amorphous In-Ga oxide (In:Ga = 2:1), Ga atom (bonded to 4 O at 1.82 to 1.92 Å), defect-free, quenched sample 3 by r2SCAN with semicore states (remark: such values missed their lab check; a learned potential made the glass) -> ⁷¹Ga quadrupole coupling C_Q (eQV_zz/h) 22.5 MHz
low-density amorphous structure of InGaZnO4 at 5.24 grams per cubic centimetre, Ga atom (bonded to 4 O; 2.53 Å from the defect) at an O vacancy with one H 2.1 Å away (charge -1; as H on metal; the missing O was bonded to 2 Ga and 1 Zn; the metals nearest to the vacant site are Ga at 1.4 Å, Ga at 1.4 Å, Zn at 1.9 Å, Ga at 3.8 Å and In at 3.8 Å) by HSE06 on r2SCAN geometries (remark: such values missed their lab check; a learned potential made the glass; metals trap two of the electrons, and in HSE06 such forms are almost never as stable as charge +1) -> ⁷¹Ga quadrupole coupling C_Q (eQV_zz/h) -16.1 MHz